First-principles data

Mg2PtSi (P6_3/mmc) was studied in r2SCAN, where its ΔEf equals -0.67 eV/atom. CsHNb2O5 (Pna2_1) was studied in PBE0, where its ΔEf equals -2.33 eV/atom. Ti2In5C (P-3m1) was studied in r2SCAN, where its ΔEf equals -0.35 eV/atom. Within PBE, Be2Ta3 (P4/mbm) is found to have a ΔEf of -0.18 eV/atom. Within r2SCAN, AlLi2Si2Zn (P-4m2) is found to have a ΔEf of -0.15 eV/atom. CdCN2 (P63/mmc) was studied in r2SCAN, where its ΔEf equals -0.01 eV/atom. Within r2SCAN, BeCaF4 (I4_1/a) is found to have a ΔEf of -3.89 eV/atom. CdAlSbTe (P3m1) was studied in r2SCAN, where its ΔEf equals -0.40 eV/atom. AlAu2Na (P6_3/mmc) was studied in r2SCAN+rVV10, where its ΔEf equals -0.31 eV/atom. Within r2SCAN, Al2O7Pb4 (P-3m1) is found to have a ΔEf of -1.98 eV/atom. Within r2SCAN, NbRu3Y2 (R-3m) is found to have a ΔEf of -0.35 eV/atom. Within r2SCAN, MgPdSr (Pnma) is found to have a ΔEf of -0.54 eV/atom. HHf2 (P3m1) was studied in rev-vdW-DF2, where its ΔEf equals -0.14 eV/atom. Within HSE06, GaPtSe (P2_1/c) is found to have a ΔEf of -0.69 eV/atom. Ni3Be2Zn (Cmmm) was studied in r2SCAN, where its ΔEf equals -0.32 eV/atom. BrHY (R-3m) was studied in r2SCAN+rVV10, where its ΔEf equals -1.46 eV/atom. Within HSE06, Ga3O6Tl (Cm) is found to have a ΔEf of -1.56 eV/atom. La4Pb2Ru (I-42d) was studied in r2SCAN, where its ΔEf equals -0.56 eV/atom. Within rev-vdW-DF2, HgPS2Se (P-1) is found to have a ΔEf of -0.17 eV/atom. Ca2Ir3P (R-3m) was studied in r2SCAN, where its ΔEf equals -0.68 eV/atom. Within r2SCAN+rVV10, Bi4Ga2Se9 (C2/m) is found to have a ΔEf of -0.49 eV/atom. Within r2SCAN+rVV10, Tl2ICl (R-3m) is found to have a ΔEf of -0.94 eV/atom. LuRh3 (Pm-3m) was studied in r2SCAN, where its ΔEf equals -0.58 eV/atom. Within r2SCAN, rock-salt AlN is found to have a ΔEf of -1.46 eV/atom. As measured, AlN (wurtzite, P63mc) has a formation enthalpy of -318.4 kJ/mol (300 K).